| crystal | symmetry | method | average volume per atom [Å^3/atom] |
|---|---|---|---|
| triclinic Sn<sub>3</sub>MgO<sub>4</sub> | P-1 | LDA+U | 16 |